DFT results

HSE06 run on SrCa3O4 [Pm-3m], +3% biaxial strain in the (001) plane, other dimensions held finished: calculated minimum direct band gap = 4.907 eV